Calculated properties

We ran PBEsol+DMFT on Cu2La2O5 (Pbam) (under biaxial strain of +1.2% in the (001) plane) and found that its largest lasting moment of a d shell in the paramagnet is 0.779 μB and its largest instantaneous moment of a d shell is 0.920 μB.

We ran HSE06 on Mg2CdZn2Se5 (I-4m2) (+3.6% uniaxial strain along [100]) and found that its lattice constant c is 28.84 Å, its density is 4.421 g/cm³, its mean distance to the nearest neighbour is 2.540 Å, its shortest distance from Mg to its first shell of neighbours is 2.560 Å, its longest distance from Mg to its first shell of neighbours is 2.584 Å and its mean transverse strain is -1.165 %.

When Co2NiPdPt4 (Amm2) is calculated with r2SCAN, the magnetic moment is 0.90 μB per atom.

We ran PBEsol on AlAsHf3 (Cmcm) (remark: without LO-TO splitting) and found that its highest zone-center phonon is 304 cm⁻¹.

When AuCd6 (R-3) is calculated with r2SCAN, the volume is 21.4 Å³ per atom.

When N3ScW (C2/m) (in the unit cell of YWN3) is calculated with r2SCAN, the calculated band gap is 0.97 eV.

We ran PBEsol on ordered NaSe0.5S0.5 (P63mc) (under biaxial strain of -1.6% in the (10-10) plane) and found that its volume is 22.7 Å³ per atom.

When Si2Ti2Zr (P4/mbm) is calculated with PBEsol, the density of states within about 0.2 eV of the Fermi level is 0.770 states/eV per atom.

We ran PET-MAD-S 1.6 (machine-learned potential) on SrPb2SnTe3S (Pm) and found that its lowest optical phonon at the zone centre (negative if imaginary) is 27.92 cm⁻¹.

We ran PBEsol on MnFe6Ge6 (P6/mmm) and found that its formation energy is -0.16 eV per atom.

We ran vdW-DF-C09 on a nanosheet of indium(II) selenide (uniaxial Δa/a_0 = +1.6% at fixed transverse dimensions, with a the shortest lattice vector) and found that its calculated band gap is 1.38 eV.

When Ga5C3N (P63mc) is calculated with PET-MAD-S 1.6+D3(BJ) (machine-learned potential) (remark: without LO-TO splitting), the highest zone-center phonon is 724 cm⁻¹.